First-principles data

ωB97M-V//ωB97X-D3(BJ) run on gaseous ScCl3(py), name: trichloro(pyridine)scandium finished: Cl 3p share of the orbital emptied by vertical ionization = 100 %, root-mean-square radius of the orbital emptied by vertical ionization = 2.5 Å
ωB97M-V//ωB97X-D3(BJ) run on gaseous PdCl2(tmeda), name: dichloro(tetramethylethylenediamine)palladium finished: Cl 3p share of the orbital emptied by vertical ionization = 61 %, Pd 4d share of the orbital emptied by vertical ionization = 37 %, root-mean-square radius of the orbital emptied by vertical ionization = 1.9 Å